InGaNAs in R3m, #160; SCAN; electronic density of states near the Fermi level (within about 0.2 eV): 0.091 states/eV per atom
NiAsS in Immm, #71; vdW-DF-C09; electronic density of states near the Fermi level (within about 0.2 eV): 0.406 states/eV per atom